First-principles data

When Mo(100) slab, initially bare, with N surface coverage of 2.5 atoms per square nanometre (0.79 nm² cell) is calculated with r2SCAN+rVV10 (remark: from a provisional projection; r2SCAN+rVV10's magnetism here may be an artefact), the mean N-Mo ICOHP for added N bonded to 5 Mo is -3.30 eV and the mean nitrogen–molybdenum bond order (ICOBI) for added nitrogen bound to 5 Mo is 0.50.